{"formula": "gaseous ZrCl4(AsH3)", "case": "name: (arsine)tetrachlorozirconium", "xc": "ωB97M-V//ωB97X-D3(BJ)", "ΔE_relax (cation, neutral geometry → cation geometry) [eV]": -0.89, "anion relaxation energy (E_relaxed − E_neutral geometry) [eV]": -0.45}
{"formula": "gaseous GaI", "case": "name: gallium monoiodide", "xc": "ωB97M-V//ωB97X-D3(BJ)", "remark": "the ion may have a lower form", "ΔE_relax (cation, neutral geometry → cation geometry) [eV]": 0.02}
{"formula": "gaseous FeF2(CO)3", "case": "name: tricarbonyldifluoroiron", "xc": "ωB97M-V//ωB97X-D3(BJ)", "remark": "a ground state's spin is unsure", "ΔE_relax (cation, neutral geometry → cation geometry) [eV]": -0.34}
{"formula": "gaseous Ni(CO)2(SMe2)", "case": "name: dicarbonyl(dimethyl sulfide)nickel", "xc": "ωB97M-V//ωB97X-D3(BJ)", "ΔE_relax (cation, neutral geometry → cation geometry) [eV]": -0.62}
{"formula": "gaseous Be(OH)2", "case": "name: dihydroxoberyllium", "xc": "ωB97M-V//ωB97X-D3(BJ)", "ΔE_relax (cation, neutral geometry → cation geometry) [eV]": -0.34}
{"formula": "gaseous Nb(O)Me2", "case": "name: dimethyloxoniobium", "xc": "ωB97M-V//ωB97X-D3(BJ)", "ΔE_relax (cation, neutral geometry → cation geometry) [eV]": -0.26}
{"formula": "gaseous SeH(tBu)", "case": "name: (tert-butyl)hydridoselenium", "xc": "ωB97M-V//ωB97X-D3(BJ)", "ΔE_relax (cation, neutral geometry → cation geometry) [eV]": -0.06}
{"formula": "gaseous ZnMe(SiMe3)", "case": "name: methyl(trimethylsilyl)zinc", "xc": "ωB97M-V//ωB97X-D3(BJ)", "ΔE_relax (cation, neutral geometry → cation geometry) [eV]": -0.55}
{"formula": "gaseous Mo(NtBu)(OH)2", "case": "name: (tert-butylimido)dihydroxomolybdenum", "xc": "ωB97M-V//ωB97X-D3(BJ)", "remark": "a ground state's spin is unsure", "ΔE_relax (cation, neutral geometry → cation geometry) [eV]": -0.16, "anion relaxation energy (E_relaxed − E_neutral geometry) [eV]": -0.64}
{"formula": "gaseous TeO2F", "case": "name: fluorodioxotellurium", "xc": "ωB97M-V//ωB97X-D3(BJ)", "positive-ion energy change on relaxing from the neutral's geometry (ion undergoes rearrangement) [eV]": -1.26, "anion relaxation energy (E_relaxed − E_neutral geometry) [eV]": -0.40}
{"formula": "gaseous ZrCpMe", "case": "name: (cyclopentadienyl)(methyl)zirconium", "xc": "ωB97M-V//ωB97X-D3(BJ)", "ΔE_relax (cation, neutral geometry → cation geometry) [eV]": -0.15}
{"formula": "gaseous SiMe3(OtBu)", "case": "name: (tert-butoxy)trimethylsilane", "xc": "ωB97M-V//ωB97X-D3(BJ)", "ΔE_relax (cation, neutral geometry → cation geometry) [eV]": -0.45}
{"formula": "gaseous C(OH)2", "case": "name: dihydroxocarbon", "xc": "ωB97M-V//ωB97X-D3(BJ)", "ΔE_relax (cation, neutral geometry → cation geometry) [eV]": -0.79}
{"formula": "gaseous Se(SiMe3)F", "case": "name: fluoro(trimethylsilyl)selenium", "xc": "ωB97M-V//ωB97X-D3(BJ)", "ΔE_relax (cation, neutral geometry → cation geometry) [eV]": -0.33, "anion relaxation energy, E(rearranged minimum) − E(neutral geometry) [eV]": -1.91}
{"formula": "gaseous MoCp(NO)", "case": "name: (cyclopentadienyl)(nitrosyl)molybdenum", "xc": "ωB97M-V//ωB97X-D3(BJ)", "remark": "a ground state's spin is unsure; spin-contaminated", "ΔE_relax (cation, neutral geometry → cation geometry) [eV]": -0.23, "anion relaxation energy (E_relaxed − E_neutral geometry) [eV]": -0.23}
{"formula": "gaseous SeEtCl", "case": "name: chloro(ethyl)selenium", "xc": "ωB97M-V//ωB97X-D3(BJ)", "ΔE_relax (cation, neutral geometry → cation geometry) [eV]": -0.09, "anion relaxation energy (E_relaxed − E_neutral geometry) [eV]": -1.42}